Calculated properties

When SrCeO$_3$ (P3m1) (+2.4% biaxial strain in the (0001) plane) is calculated with PBE, the energy relative to the unstrained cell is 11.32 meV/atom and the mean in-plane stress, positive in tension is 4.801 GPa.
When WMoN$_2$ (Pmma) (+2.4% biaxial strain in the (010) plane, other dimensions held) is calculated with PBE, the energy relative to the unstrained cell is 30.78 meV/atom and the mean in-plane stress, positive in tension is 19.23 GPa.
We ran PBE on NaNO3 (R32) (+6.75% shear strain between [1-100] and [0001]) and found that its energy relative to the unstrained cell is 1.524 meV/atom and its shear stress is 0.524 GPa.
We ran PET-MAD-S 1.6 (machine-learned potential) on Mg$_2$BVO$_6$ (R3) (-4.5% uniaxial strain along [11-20], other dimensions held) and found that its energy relative to the unstrained cell is 19.88 meV/atom and its uniaxial stress, positive in tension is -15.65 GPa.